Formula, Symmetry, System, Method, Result
Ba4H6O, "P63mc, #186", -, DFT-r2SCAN, volume 21.1 Å^3/atom
rubidium tellurite, "C2/m, #12", -, DFT-r2SCAN, ε_elec from r2SCAN 2.61
Ni6InSi, "P4/mmm, #123", -, DFT-r2SCAN, ρ 8.92 g/cc; E_hull (compound itself excluded from the hull) 39 meV/atom; cohesive energy 4.61 eV atom⁻¹; DOS at the Fermi level 0.49 per eV per atom
Mg8NiSc15O32, C2/m, -, PBE0, formation energy per atom -3.32 eV atom⁻¹
CaIr2P2, "P3221, #154", temperature: 300, "Boltzmann equation in PET-OMAD, on a structure that the potential relaxed and DFT didn't", "ratio of coherences' conductivity κ_C to total lattice thermal conductivity at 300 K (Boltzmann equation, machine-learned force field) 10.33 %; relative contribution of four-phonon processes to the scattering of heat-carrying modes at 300 K, from the Boltzmann transport equation with a machine-learned potential 3.6 %; phonon MFP at 50% of cumulative κ_L at 300 K from the Boltzmann transport equation with an MLIP 14.4 nm; a-axis lattice thermal conductivity at 300 K (BTE, machine-learned potential) 1.09 W m⁻¹ K⁻¹; κ_L along b at 300 K (BTE, MLIP) 1.09 W m⁻¹ K⁻¹; c-axis lattice thermal conductivity at 300 K from the Boltzmann transport equation with a machine-learned potential 2.57 W m⁻¹ K⁻¹"
W8Cr, "I4/mmm, #139", -, DFT-PBEsol, total magnetic moment per atom 0.00 μB per atom
Ti12Ga8PN3, "R32, #155", no spin, DFT-r2SCAN, volume 14.0 Å^3/atom
YPtGa3, "Pnma, #62", -, DFT-r2SCAN, volume 18.7 Å^3/atom
Sc2MgO, R-3m, interstitial Cl, DFT-r2SCAN, binding energy E_b of one inserted Cl atom 1.47 eV; relaxation volume Ω_rel of an interstitial chlorine atom 13.2 Å3; net cell magnetic moment change ΔM for one added Cl atom 0.00 μ_B
TiTe5, Cmcm, -, r2SCAN+D4, energy of exfoliation 14.4 meV/Å^2; non-dispersion part of the exfoliation energy 4.3 meV/Å^2
ZrMnGe, "Pnma, #62", -, DFT-r2SCAN, ρ 7.10 g/cc; E_hull (compound itself excluded from the hull) 6 meV/atom; cohesive energy 4.97 eV atom⁻¹; DOS at the Fermi level 0.26 per eV per atom
SrNiHf7O16, "P1, #1", -, DFT-r2SCAN, volume 12.4 Å^3/atom